{"formula": "FeP₂Ru", "sg": "P2₁/m", "case": "(001) in-plane biaxial strain of +0.5%", "xc": "PET-OMat-S (machine-learned potential)", "energy relative to the unstrained cell [meV/atom]": 0.688, "mean in-plane stress, positive in tension [GPa]": 1.757}
{"formula": "Se₂Sn₄Te₃Zn", "sg": "R3m", "xc": "PET-OMAD-S (machine-learned potential)", "formation energy [eV/atom]": -0.32}
{"formula": "Fe₃RhSi₄", "sg": "R3", "xc": "HSE12s", "calculated band gap [eV]": 0.00}
{"formula": "Co₄Fe₅Ni", "sg": "P2/m", "xc": "PBEsol", "mean distance from the Fe site to its 12 nearest neighbours [Å]": 2.524}
{"formula": "NaAu3GeTe4", "sg": "P-43m", "xc": "SevenNet-0 (machine-learned potential)", "shear modulus (Hill average) [GPa]": 3.40, "Young's modulus (Hill average) [GPa]": 9.80, "elastic constant C11 [GPa]": 33.66, "elastic constant C12 [GPa]": 25.28, "elastic constant C44 [GPa]": 2.95, "Poisson's ratio (Hill average)": 0.442}
{"formula": "Co₅Ti", "sg": "Cm", "case": "(010) in-plane biaxial strain of +1.5%", "xc": "EAM (force field)", "volume [Å³/atom]": 12.3}
{"formula": "CaPbSnSrTe₄", "sg": "P2/m", "case": "+3% [010] uniaxial strain", "xc": "r2SCAN", "hole mass (harmonic mean over directions) [m_e]": 0.306}
{"formula": "As₂GeMg₂P₂Si", "sg": "C2", "case": "C2-type order, 50% pairs of dissimilar atoms", "xc": "HSE06", "energy relative to the C2 order with 67% unlike pairs [meV/atom]": 0.867}
{"formula": "C₂H₈BrN", "sg": "C2/m", "xc": "HSE06+D3", "density [g/cm³]": 1.733, "mean distance to the nearest neighbour [Å]": 1.173, "lattice constant a [Å]": 10.41, "lattice constant b [Å]": 9.379, "lattice constant c [Å]": 5.318, "β of the conventional cell [°]": 111.5}
{"formula": "WS2", "sg": "P-6m2", "xc": "r2SCAN+rVV10", "electron effective mass [m_e]": 0.64}
{"formula": "Cr₅NiTe₈", "sg": "P2/m", "case": "(001) in-plane biaxial strain of -1.5%", "xc": "MACE-MPA-0 (machine-learned potential)", "energy relative to the unstrained cell [meV/atom]": 2.737, "mean in-plane stress, positive in tension [GPa]": -1.221}
{"formula": "CrN₅Zr₄", "sg": "R3̄m", "xc": "WC", "density of states within about 0.2 eV of the Fermi level [states/eV per atom]": 0.305, "spin polarisation near the Fermi level [%]": -14.96, "largest spin moment on one atom [μB]": 2.012}
{"formula": "Zr2MnZn", "sg": "P4/mmm", "case": "at 7.5 GPa", "xc": "vdW-DF3-opt2", "volume [Å³/atom]": 16.1}
{"formula": "AgCo₆Ni", "sg": "P4/mmm", "xc": "LDA", "calculated band gap [eV]": 0.00}
{"formula": "F₆SrV", "sg": "Fm3̄m", "case": "using the SrMoF₆ cell parameters", "xc": "r2SCAN", "remark": "doubtful: the run may have ended in a false, metastable or unconverged electronic or spin state", "density of states within about 0.2 eV of the Fermi level [states/eV per atom]": 1.017}
{"formula": "B₅In₃N₅P₃", "sg": "P3m1", "xc": "LDA", "density of states within about 0.4 eV of the Fermi level [states/eV per atom]": 0.319}